{"compound": "reaction Ni(iPr-amd)* → Ni* + iPr-amd* on Al/Ni-terminated NiAl(110)", "system": "iPr-amd: N,N'-diisopropylacetamidinate", "method": "r2SCAN+rVV10//rev-vdW-DF2", "remark": "the same calculation in rev-vdW-DF2 missed its lab check", "intrinsic activation energy of the surface step, from the adsorbed reactant [eV]": 0.99}
{"compound": "surface decomposition of TiI4* to TiI3* + I* on the Si termination of TiSi2(111) in the C54 phase", "method": "rev-vdW-DF2", "remark": "this method missed its lab check; the saddle has no imaginary mode on a rigid slab; the saddle is mainly another motion than the bond's breaking", "intrinsic activation energy of the surface step, from the adsorbed reactant [eV]": 0.03, "ETS − E(gas-phase reactant) [eV]": -1.47}
{"compound": "*CH3CH2CHC → *CH3CHCHC + *H over W(110)", "method": "rev-vdW-DF2", "remark": "this method missed its lab check", "intrinsic activation energy of the surface step, from the adsorbed reactant [eV]": 0.32}
{"compound": "reaction MoH(cyclo[CCHCHCHCH])(CO)3* → MoH(CO)3* + cyclo[CCHCHCHCH]* on Mo(110)", "method": "r2SCAN+rVV10//rev-vdW-DF2", "remark": "the same calculation in rev-vdW-DF2 missed its lab check; the barrier may be far too high, as the path may not begin at the reactant's lowest pose", "intrinsic activation energy of the surface step, from the adsorbed reactant [eV]": 0.78}